copper in Fm-3m, #225, N-O pair (interstitial N and interstitial O), periodic simulation cell of 108 sites
functional: RPBE on rescaled r²SCAN geometries
remark: not checked against measurements
maximum binding energy among the configurations examined (attraction positive): 0.078 eV

gas-phase reaction P(NiPr2)3 → P(NHiPr)(NiPr2)2 + propene
functional: r²SCAN-D4//PBE0-D3(BJ)
remark: not checked against measurements
enthalpy change of the reaction at 298 K: 34.5 kJ mol⁻¹

amorphous SiO2 with 4.1 OH per nm², reaction O-H* + O-AlMe(OiPr)* → (O)2Al(OiPr)* + CH4 (later ligand exchange; following O-H* + AlMe2(OiPr) → O-AlMe(OiPr)* + CH4; the grafted Al is bonded to one O and one OH of the surface), 1.45 nm² cell
functional: r²SCAN+rVV10
remark: one patch of a glass that a learned potential made
d(H–C) at the TS (bond formed): 1.61 angstrom
d(O–H) at the TS (bond cleaved): 1.09 angstrom
d(Al–C) at the TS (bond cleaved): 2.04 angstrom
lower-bound estimate of the transition structure's imaginary frequency: 303 cm-1

amorphous Si3N4 with 4.3 NH2 and 4.3 NH per nm², HCOOH adsorbed, 1.16 nm² cell
functional: optB88-vdW//r²SCAN+rVV10
remark: not checked against measurements; one patch of a glass that a learned potential made; the slab has a lower form
energy of molecular adsorption, with negative values meaning bound: -1.01 eV